Simulation summary

HISS + one-dimensional multiphonon theory with HSE06 coupling run on alpha-Al2O3 (R-3c), N on O's site next to a vacancy of O, net spin 0 μB at charge +1 and 1 μB at charge 0 (remark: other routes probably dominate; such values missed their lab check badly, and real capture can be far faster) finished: direct multiphonon capture cross-section at 300 K (electron capture at charge +1) = 6.8e-24 cm²
HSE06 + transition-state theory with a kT/h prefactor run on Si dangling bond with back-bonds to two Si and one Ge near the interface between the HfO2/SiO2 bilayer and Si0.75Ge0.25(001) pseudomorphic to Si, 0.4 Å into the Si0.75Ge0.25 from interface 1, the upper (001) face of Si0.75Ge0.25 against SiO2, total charge 0, reaction: Si-H + H′2 → Si-H′ + HH′ (remark: one path at one site in one model; more than one step, with one saddle converged; this method missed its lab check) finished: log10 of the zero-point-corrected forward rate per second (at 125 °C) = -21.4, log10 of the zero-point-corrected forward rate per second (at 400 °C) = -7.1, log10 of the zero-point-corrected reverse rate per second (at 125 °C) = -17.6, log10 of the zero-point-corrected reverse rate per second (at 400 °C) = -4.9
HSE06-D3(BJ)//r²SCAN+rVV10 run on a-Si3N4 surface at coverages of 4.3 nm⁻² for NH2 and 4.3 nm⁻² for NH, etch step (*N)3Si(NH2) + HF(g) + HF(g) → (*N)3SiF + HF(g) + NH3(g) (HF replacing NH2, with a second HF as the proton's relay), initial d(Si-N) = 1.72, 1.75, 1.77, 1.77 Å at the reacting Si, 1.72 Å bond broken, cell area 1.16 nm² (remark: not checked against measurements; a proton is already shared or passed in the adsorbed state; one patch of a glass that a learned potential made; one site of one small amorphous model; the surface is metastable, as it has a lower form) finished: co-adsorption energy of both molecules before reaction (negative if bound) = -1.78 eV
r²SCAN on HSE06 geometries run on wurtzite aluminum nitride, Zr_Al-Va_N pair, charge -1, spin 1/2, about Cs symmetry, nucleus: Al with 3 N at 1.92 to 1.95 Å, 2.85 Å from the atom with the most spin, mean of 2 alike finished: quadrupole coupling eQVzz/h of ²⁷Al = -4.78 MHz, net spin on the atom (in its Voronoi cell) = 0.145 electrons
rev-vdW-DF2 run on 4H-SiC(0001), with one OH on each top Si atom, ordered monolayer of the silanetriol C2H8O3Si (O-H* + R-Si(OH)3 → O-Si(OH)2R* + H2O, R = ethyl), 3.49 molecules per nm², 2 per cell (remark: not checked against measurements; on the hexagonally stacked one of this polytype's two terraces; the silanes aren't cross-linked) finished: reaction energy per molecule (from the uncoated surface and the gas, negative if favourable) = -0.68 eV, reaction energy per area (from the uncoated surface and the gas, negative if favourable) = -2.4 eV/nm²
LAK on r²SCAN geometries run on amorphous In-Zn-O with In:Zn = 1:1, O atom (bonded to 2 In and 2 Zn; 3.89 Å from the defect) at interstitial H (charge -1; as a hydroxyl; nearest metals Zn at 2.5 Å, Zn at 2.6 Å, Zn at 2.7 Å, In at 2.9 Å and Zn at 3.2 Å) (remark: such values missed their lab check; a learned potential made the glass; it may ionize in a larger cell; metals trap two of the electrons, and in HSE06 such forms are almost never as stable as charge +1) finished: quadrupole coupling C_Q of ¹⁷O = -1.41 MHz
r²SCAN+rVV10 on rev-vdW-DF2 geometries run on bare monoclinic ZrO2(-111), ordered monolayer of the carboxylic acid C12H24O2 (R-COOH → RCOO* + H*, R = undecyl, H* on a surface anion), 2.25 molecules per nm², 1 per cell (remark: this kind of calculation missed its lab check; such changes were mostly too negative) finished: change in work function on coating (the step in the vacuum level, with no band bending) = -1.15 eV
r²SCAN+rVV10 run on tetragonal (P42/nmc) Hf0.5Zr0.5O2 with Ca on 3.12% of the cation sites and Ta on 6.25% of the cation sites, stress-free, one quasi-random Zr15Hf14Ta2CaO64 cell (remark: the tetragonal cell is distorted, and is tetragonal only on average) finished: mean Born effective charge of Ta = 6.29 e, mean Born effective charge of Hf = 5.31 e, mean Born effective charge of Zr = 5.39 e, mean Born effective charge of Ca = 2.51 e, mean Born effective charge of O = -2.66 e
r²SCAN-D4//ωB97X-D3(BJ) run on reaction intermediate along the gas-phase insertion pathway from MoO2Br2 and SiHCl to MoO2(SiHBrCl)Br, singlet, with both the reactant and the product bonds (remark: not checked against measurements) finished: enthalpy at 298 K relative to the separated reactants = -153.3 kJ/mol
PBEsol on HSE06 geometries run on cubic yttria (Ia-3, No. 206), Ca_Y-Hf_Y pair, charge +1, spin 1/2, on the Y site with 6 O at a mean 2.28 Å and the Y site with 6 O at a mean 2.28 Å, about C1 symmetry, nucleus: O with 4 Y at 2.22 to 2.37 Å, 2.99 Å from the atom with the most spin finished: isotropic ¹⁷O hyperfine coupling a = -4.89 MHz, axial ¹⁷O hyperfine coupling b (A∥ = a + 2b) = -11.1 MHz, quadrupole coupling eQVzz/h of ¹⁷O = 1.20 MHz, net spin on the atom (in its Voronoi cell) = 0.073 electrons
HSE06 run on orthorhombic hafnia (Pca21, No. 29), Sr_Hf-Va_O pair, charge +1, spin 1/2, on the O site with 3 Hf at a mean 2.10 Å, about C1 symmetry, nucleus: Hf with 7 O at 2.09 to 2.24 Å, 3.79 Å from the atom with the most spin (remark: this charge is never the stable one; the electron may be partly the host's own) finished: net spin on the atom (in its Voronoi cell) = 0.000 electrons
HSE06 (relaxed in HSE06) run on O at an interstitial site in amorphous Ga-Zn oxide (Ga:Zn = 1:2 at. ratio), at a site where it rests at charge 0 as a peroxide ion, with O bonded to Zn at 1.96 Å, Ga at 1.98 Å, and O bonded to Ga at 1.89 Å, Zn at 2.08 Å, Fermi level at the conduction band minimum, against ½O2 (remark: a learned potential made the glass; not checked against measurements, and a related check on crystals missed; one site in one model) finished: formation energy (charge 0) = 1.15 eV, formation energy (charge -1) = -0.55 eV, formation energy (charge -2) = -2.17 eV
HSE06 on r²SCAN geometries run on In-Ga-Zn oxide (amorphous, 2:1:3 metal atomic ratio), O atom (bonded to 1 In and 3 Zn at 1.93 to 2.12 Å), pristine, quenched model 6 (remark: such values missed their lab check; a learned potential made the glass) finished: quadrupole coupling C_Q of ¹⁷O = 1.11 MHz
PBEsol on HSE06 geometries run on hexagonal gallium(III) nitride, Ag_Ga, charge 0, spin 1, about Cs symmetry, nucleus: Ga with 4 N at 1.92 to 1.95 Å, 3.85 Å from the atom with the most spin, mean of 2 alike finished: quadrupole coupling eQVzz/h of ⁶⁹Ga = -7.96 MHz, net spin on the atom (in its Voronoi cell) = 0.007 electrons
RPBE run on single cobalt adatom at an A-type step, with its square microfacet, on Re(0001) (remark: functionals disagree on its spin) finished: energy at the step's foot relative to the terrace = -0.823 eV
optB88-vdW//rev-vdW-DF2 run on SiH3SiHSiH3_ad on the Si termination of tetragonal MoSi2(112) already bearing Br adatoms at an areal density of 6.5 nm⁻², cell cross-section 1.24 nm^2 (remark: the same calculation in rev-vdW-DF2 missed its lab check on clean surfaces; the surface itself rearranges; the layer rearranges into a higher form than its reference, and a lower one may exist; the layer has a lower arrangement that the search missed) finished: formation energy (against SiH4(g) and H2(g)) = -0.19 eV, change in adsorption energy from the clean surface (positive if weaker) = 0.92 eV
HSE06 on r²SCAN geometries run on interstitial Co in a bond-switching model of normal-density amorphous SiO2, mean of per-cell minimum-energy sites (remark: not checked against measurements; the glass is a bond-switching model; charge or spin leaves the guest in some cells; an electronic state is unsure; inside a band) finished: transition level above valence band (+3/+2) = -1.18 eV
r²SCAN ΔSCF on r²SCAN+rVV10 geometries run on bare Cu2O (111) substrate, surface Cu atom (bonded to O, and to O of the adsorbate; 0.6 Å below the adsorbate-free surface's top heavy atom; one of 2 alike) beside reacted hexafluoroacetylacetone (enol) (split into C5HF6O2 (on Cu) and H (on O)), adsorption density 0.81 nm⁻² (remark: its lab check passed, but had no case like this; another termination may be more stable; the surface is metastable, as it has a lower form; includes a rearrangement of the slab; other products may be lower; less sure for a transition metal in a compound) finished: core-level Cu 2p3/2 binding-energy shift (relative to the substrate's own line) = 0.26 eV, initial-state part of the Cu 2p3/2 shift (relative to the substrate's own line) = -0.23 eV, final-state (screening) part of the Cu 2p3/2 shift (relative to the substrate's own line) = 0.49 eV
r2SCAN run on tetragonal BTO (P4mm, No. 99), (110) face, tetragonal perovskite structure, 16.8 Å slab, a cut that shares one atomic plane's atoms between the two sides, with O outermost on both sides, reconstructed in a cell of 6.96 × 6.96 Å at 107° (remark: in r2SCAN the structure is unstable, or nearly so, even before it's strained; may depend on the slab's thickness; may be a surface state) finished: depth of the highest filled level below the vacuum level = 6.23 eV
PBEsol run on Ru(0001), with a quarter layer of O in hcp hollows (2×2), band of the bend of CH bonded to two C and Pt (mixed with the C-C stretch of CH bonded to two C and Pt; the highest in wavenumber of 7 such; one mode per cell) at the reacting site after the step Pt(MeCp)Me3 → Pt(MeCp)Me2* + Me*, 1.0 nm² cell (remark: such values missed their lab check in r2SCAN+rVV10; the product may have lower forms) finished: harmonic wavenumber = 1369 cm-1
PBEsol ΔSCF on r²SCAN+rVV10 geometries run on bare GaAs (110) substrate, surface As atom (bonded to H and 3 Ga; 0.4 Å below the adsorbate-free surface's top heavy atom) beside the adsorbed product of the step H2S → SH* + H* (H2S dissociates at a bond to H), adsorption density 0.74 nm⁻² (remark: its lab check passed, but had no case like this; the product may have lower forms) finished: core-level As 3d5/2 binding-energy shift (relative to the substrate's own line) = 0.54 eV
optB86b-vdW on r²SCAN geometries run on hexagonal titanium (P63/mmc, No. 194), Os_Ti (remark: not checked against measurements) finished: solution energy (against bulk Os) = -0.41 eV
PBEsol on HSE06 geometries run on alpha-quartz silicon dioxide (P3221, No. 154), B_Si-Li_i pair, charge -1, spin 1/2, about C1 symmetry, nucleus: Si with 4 O at 1.66 to 1.75 Å and 1 Li at 2.60 Å, with the most spin (remark: this charge is never the stable one) finished: net spin on the atom (in its Voronoi cell) = 0.368 electrons
HSE06 on r²SCAN geometries run on amorphous In-Zn-O with In:Zn = 1:2, Zn atom (neighbours O at 1.88, 1.98 and 2.08 Å; H at 1.60 Å; nearest metal Zn at 2.58 Å; 1.6 Å from the defect) at interstitial H (charge -1; as H on metal; nearest metals Zn at 1.6 Å, Zn at 1.7 Å, Zn at 3.2 Å, Zn at 3.2 Å and Zn at 3.2 Å) (remark: such values missed their lab check; a learned potential made the glass; usually not the lowest form at this charge; the sign means little, as η is near 1) finished: quadrupole coupling C_Q of ⁶⁷Zn = 27.2 MHz, field-gradient asymmetry η = 0.99